Computed values

formula; case; method; remark; substitutional impurity energy in the bulk of the silicon, referenced to the principal interfacial site [eV]; energy at the substitutional site in the seventh Si atomic layer relative to the main interface site [eV]; energy change on moving the impurity from the main interface site to a substitutional site in the third atomic layer of Si [eV]; ΔE (substituting for Si in Si atomic layer 2, relative to the main interface site) [eV]; substitutional impurity energy in the first atomic plane of silicon, referenced to the principal interfacial site [eV]
boron replacing silicon at the interface between TiN(001) and Si(001); 1.35×10¹⁴ per cm²; r²SCAN; "an idealized interface; this method failed its lab check"; 0.58; 0.50; 0.19; 0.00; 0.15